SiF<sub>2</sub> on an otherwise clean Mo(110) surface (not dissociated, surface concentration 0.89E14 cm-2) was studied in rev-vdW-DF2, where its shortest bond from adsorbate Si to surface Mo equals 2.46 Å.
Within rev-vdW-DF2, SiCl3 adsorbed on Si-terminated Mo3Si(110) is found to have a shortest bond from adsorbate Si to surface Mo of 2.50 Å, a shortest bond from adsorbate Cl to surface Mo of 2.63 Å and a longest Cl-Si bond length within the adsorbate of 2.27 Å.
Within rev-vdW-DF2, SiF2CH3 adsorbed on Si-terminated Mo5Si3(110) is found to have a shortest bond from adsorbate Si to surface Mo of 2.51 Å, a shortest bond from adsorbate F to surface Mo of 2.37 Å, a C-H bond length within the adsorbate of 1.10 Å, a C-Si bond length within the adsorbate of 1.87 Å and a longest Si-F bond length within the adsorbate of 1.70 Å.
SiClF on the Mo/Si-terminated (110) surface of tetragonal MoSi<sub>2</sub> was studied in rev-vdW-DF2, where its shortest bond from adsorbate Si to surface Mo equals 2.37 Å, its F-Si bond length within the adsorbate equals 1.62 Å and its Si-Cl bond length within the adsorbate equals 2.09 Å.